DFT results

PET-OMAD-S+D3(BJ) (machine-learned potential) run on trigonal TiSiC2 in P3m1, no. 156 finished: G_H = 80.45 GPa, E_VRH = 211.3 GPa, stiffness matrix element C11 = 341.8 GPa, stiffness matrix element C12 = 118.0 GPa, stiffness matrix element C13 = 106.4 GPa, stiffness matrix element C33 = 354.2 GPa
SevenNet-l3i5 (machine-learned potential) run on rhombohedral YScAl2O6 in R3, no. 146 finished: G_H = 81.86 GPa, E_VRH = 212.4 GPa, highest Γ-point phonon frequency of the simulation cell = 704.7 1/cm, ΔE_mix vs. R32 ScAlO3 and R32 YAlO3 = -12.73 meV/atom, Poisson's ratio ν_H in the Hill approximation = 0.298, isotropic aggregate V_P = 8.107 km s⁻¹
MACE-MPA-0 (machine-learned potential) run on Ti2SnGeO8 in P-1 finished: Debye temperature from elastic constants = 661.6 K
GFN1-xTB (tight binding) run on hexagonal TaMo3S8 in P-6m2, no. 187 (remark: doubtful: it relaxed to a cell whose proportions differ from the given one's by over 8%) finished: stiffness matrix element C33 = 86.87 GPa, stiffness matrix element C44 = 6.47 GPa, Poisson's ratio ν_H in the Hill approximation = 0.313
PBEsol run on triclinic Zn2InAl3O8 in P1, no. 1, point defect N_{O} (site 1 of 8), 1 in 16 finished: ΔE_sub = 4.96 eV
PBE run on orthorhombic MoPt2 in Immm, no. 71, (010)-oriented surface, 9.8 Å film (remark: doubtful: it includes the strain energy of another functional's geometry) finished: surface energy σ = 2.78 J/m^2
PBEsol run on PtNiSi in F-43m, (110) surface, 7.8 Å film finished: density of states N(E) averaged over approximately E_F ± 0.2 eV = 0.528 states/eV per atom
PBEsol run on rutile vanadium dioxide in P4_2/mnm, no. 136 (remark: doubtful: it includes the strain energy of another functional's geometry) finished: ΔE_f = -2.44 eV atom⁻¹ [experimental value: formation enthalpy = -713 kJ/mol (tetragonal)]